Computed values

strained cells' stresses (r2SCAN+rVV10) run on GeSb4Se8 (#216), temperature: 300, carriers: electrons, doping: 19 finished: longitudinal modulus, as AMSET was given it = 44 GPa
DFT (r2SCAN) run on Au3La4Ge (#25) finished: calculated band gap = 0.00 eV
r2SCAN, against HSE06's band edges run on stannite Cu2HgSnSe4 (I-42m), interstitial H finished: formation energy of interstitial H⁺ at the valence-band top = 1.06 eV
DFT (r2SCAN) run on Nb2HfC3 (#12) finished: net magnetic moment = 0.00 μB/atom
r2SCAN+U run on TiLuO3 perovskite finished: volume = 11.3 Å³/atom
DFT (r2SCAN) run on ReY2C2 (#62) finished: formation energy = -0.55 eV/atom
the study of a defect (r2SCAN, against HSE06's band edges) run on WO3 (#14), Co interstitial defect finished: interstitial's formation energy in mid-gap, from its element = -2.01 eV
r2SCAN+rVV10 run on HgAg2Ca2 (#127) finished: shear modulus = 17 GPa, Young's modulus = 46 GPa
a learned potential, on slabs that it relaxed and DFT didn't run on Ir6La4O19 (#197) finished: mean surface energy of the equilibrium shape, from slabs that a learned potential relaxed and DFT didn't = 1.615 J/m², share of the equilibrium shape on its main form of face, from slabs that a learned potential relaxed and DFT didn't = 46 %, flatness of the equilibrium shape, from slabs that a learned potential relaxed and DFT didn't = 1, elongation of the equilibrium shape, from slabs that a learned potential relaxed and DFT didn't = 1, sphericity of the equilibrium shape, from slabs that a learned potential relaxed and DFT didn't = 0.98
r2SCAN+rVV10 run on Lu3GeSe2 (#71) finished: bulk modulus = 84 GPa
DFT (r2SCAN) run on BeIr5Sc2B2 (#127) finished: shear modulus = 132 GPa, Young's modulus = 337 GPa
HSE06+D3 run on SnHgAg2Te4 (#121) finished: net magnetic moment = 0.00 μB/atom
DFT (r2SCAN) run on Sc7Al8TaF48 (P-1), (111) surface finished: surface energy = 0.77 J/m2
DFT (r2SCAN) run on BiNi2Ho2 (#65) finished: density = 10.58 g/cm³, energy above competing phases = 84 meV/atom, states at Fermi level = 0.54 per eV per atom
DFT (r2SCAN) run on GaSm2Te (#166) finished: shear modulus = 29 GPa, Young's modulus = 75 GPa
DFT (r2SCAN) run on Cu4CsS3(101) surface (#123) finished: surface energy = 0.28 J/m2
r2SCAN, against HSE06's band edges run on WSnO4 (#52), Pd interstitial defect finished: defect's donor level, below the conduction-band bottom = 0.82 eV, defect's deepest level, from the nearer band edge = 0.99 eV
DFT (r2SCAN) run on ZnCs2Te2 (#72) finished: volume = 43.4 Å³/atom
DFT (r2SCAN) run on Ir2LaB2C (#139) finished: shear modulus = 80 GPa, Young's modulus = 215 GPa
DFT (r2SCAN) run on SnTa8Ti7C16 (#2) finished: net magnetic moment = 0.00 μB/atom
G0W0 with spin-orbit coupling run on Ra3Se2O9 (#194) finished: calculated band gap = 4.57 eV
r2SCAN+rVV10 run on orthorhombic PdSe2 (#61) finished: exfoliation energy = 26.6 meV/Å², exfoliation energy without the dispersion term = 9.44 meV/Å²
DFT (r2SCAN) run on BeCoGe2P4 (#82) finished: largest atomic moment = 2.04 μB, magnetisation = 0.24 T
DFT (r2SCAN) run on CuPt2Tm (#123) finished: formation energy = -0.97 eV/atom